Zn at the Σ7 (21-30)[0001] STGB in hcp Ru, substituting for Ru, 3.28 solute atoms per nm² by r²SCAN => shortest Zn–Ru interatomic distance 2.69 Å, QTAIM (Bader) atomic charge of the Zn solute 0.39 e, increase in normal expansion over the pure, solute-free grain boundary 0.06 Å